Simulation summary

r2SCAN molecular dynamics predicts that the Sb knock-on in cubic aluminum antimonide [F-43m] (primary knock-on atom with 4 bonds to Al, initial velocity along [-0.08 -1 -0.75], 33° from head-on with a bonded neighbor, aimed 0.7 Å wide of the Sb atom 4.3 Å ahead, 144-atom system at 0 K) has a maximum kinetic energy of any atom other than the PKA at a recoil energy of 20.6 eV of 5.4 eV, a maximum kinetic energy of any atom other than the PKA at a recoil energy of 22.6 eV of 6.4 eV and a maximum kinetic energy of any atom other than the PKA at a recoil energy of 24.8 eV of 7.5 eV.
r2SCAN molecular dynamics gives the Sb knock-on in cubic gallium antimonide [F-43m] (144-atom simulation box at 0 K, 4 bonded Ga neighbours, knock-on along [-0.2 -1 -0.57] at 29° to the direction towards one of them, Ga atom 2.3 Å forward along the recoil axis and 1.3 Å off it) a maximum kinetic energy of any atom other than the PKA at a recoil energy of 6.91 eV of 2.5 eV, a maximum kinetic energy of any atom other than the PKA at a recoil energy of 8.29 eV of 3.0 eV, a maximum kinetic energy of any atom other than the PKA at a recoil energy of 9.95 eV of 3.5 eV, a maximum kinetic energy of any atom other than the PKA at a recoil energy of 11.9 eV of 4.2 eV, a maximum kinetic energy of any atom other than the PKA at a recoil energy of 13.1 eV of 4.6 eV and a maximum kinetic energy of any atom other than the PKA at a recoil energy of 14.3 eV of 4.9 eV.
r2SCAN molecular dynamics predicts that the As knock-on in cubic aluminum arsenide [F-43m] (144-atom cell, T = 0 K, struck atom bound to 4 Al atoms, initial momentum tilted about 3° from [-1-1-1] and 3° from the direction of a bonding partner, Al atom 2.5 Å forward along the recoil axis at a lateral offset of 0.1 Å) has a maximum kinetic energy of any atom other than the PKA at a recoil energy of 6.91 eV of 3.4 eV, a maximum kinetic energy of any atom other than the PKA at a recoil energy of 8.29 eV of 4.2 eV, a maximum kinetic energy of any atom other than the PKA at a recoil energy of 9.95 eV of 5.2 eV, a maximum kinetic energy of any atom other than the PKA at a recoil energy of 10.9 eV of 5.8 eV and a maximum kinetic energy of any atom other than the PKA at a recoil energy of 11.9 eV of 6.4 eV.
r2SCAN molecular dynamics gives the Ga knock-on in cubic gallium(III) phosphide [F-43m] (144-atom cell, T = 0 K, struck atom bound to 4 P atoms, initial momentum tilted about 3° from [-1-1-1] and 68° from the direction of a bonding partner, P atom 4.0 Å forward along the recoil axis at a lateral offset of 2.1 Å) a maximum kinetic energy of any atom other than the PKA at a recoil energy of 6.91 eV of 1.8 eV, a maximum kinetic energy of any atom other than the PKA at a recoil energy of 8.29 eV of 2.7 eV, a maximum kinetic energy of any atom other than the PKA at a recoil energy of 9.09 eV of 3.2 eV and a maximum kinetic energy of any atom other than the PKA at a recoil energy of 9.95 eV of 0.4 eV.
r2SCAN molecular dynamics gives the W knock-on in tungsten disulphide (2H, PKA with 6 S neighbours, 150 atoms, T = 0 K, r2SCAN+rVV10 lattice, direction [1 -0.71 -0.29 -0.73], 24° from the closest bond vector, passing 1.0 Å from the S atom 2.2 Å ahead) a maximum kinetic energy of any atom other than the PKA at a recoil energy of 6.91 eV of 1.4 eV, a maximum kinetic energy of any atom other than the PKA at a recoil energy of 11.9 eV of 2.7 eV, a maximum kinetic energy of any atom other than the PKA at a recoil energy of 17.2 eV of 3.9 eV, a maximum kinetic energy of any atom other than the PKA at a recoil energy of 18.8 eV of 4.3 eV and a maximum kinetic energy of any atom other than the PKA at a recoil energy of 20.6 eV of 4.8 eV.
r2SCAN molecular dynamics predicts that the W knock-on in tungsten diselenide (2H polytype, coordination 6 to Se, 150-atom box at 0 K, r2SCAN+rVV10-relaxed lattice, recoil direction about 3° from [-1010], 38° away from a neighbour bond, impact parameter 1.6 Å relative to the W atom 2.9 Å ahead) has a maximum kinetic energy of any atom other than the PKA at a recoil energy of 35.7 eV of 7.8 eV, a maximum kinetic energy of any atom other than the PKA at a recoil energy of 39.1 eV of 8.3 eV and a maximum kinetic energy of any atom other than the PKA at a recoil energy of 42.8 eV of 8.9 eV.
r2SCAN molecular dynamics gives the Ga knock-on in InGaAs2 (near-[100] kick (about 3° off) in CuAu-ordered zinc blende, 144-atom cell, T = 0 K, struck atom bonded to 4 As, 51° from the nearest bond, line passing 1.9 Å from the As atom 4.5 Å ahead) a maximum kinetic energy of any atom other than the PKA at a recoil energy of 6.91 eV of 0.7 eV, a maximum kinetic energy of any atom other than the PKA at a recoil energy of 8.29 eV of 1.1 eV, a maximum kinetic energy of any atom other than the PKA at a recoil energy of 9.95 eV of 0.8 eV, a maximum kinetic energy of any atom other than the PKA at a recoil energy of 11.9 eV of 0.8 eV, a maximum kinetic energy of any atom other than the PKA at a recoil energy of 14.3 eV of 1.8 eV and a maximum kinetic energy of any atom other than the PKA at a recoil energy of 15.7 eV of 2.8 eV.